First-principles data

When orthorhombic BaAu2SnSe4 in I222 is calculated with r²SCAN, the D_calc is 6.73 g cm⁻³, the decomposition energy ΔE_d (compound minus competing phases) is 17 meV/atom and the E_coh per atom is 3.61 eV/atom.
We ran HSE on Mg2Pt3O8 in P4332 and found that its computed bandgap is 2.75 eV.
We ran r2SCAN+U on orthorhombic Na2FeAlO4 in C2221 and found that its shear modulus μ is 29 GPa and its elastic modulus (E) is 77 GPa.
We ran r²SCAN on orthorhombic Ag2GeO3 in Cmc21 and found that its net spin moment is 0.00 Bohr magnetons per atom.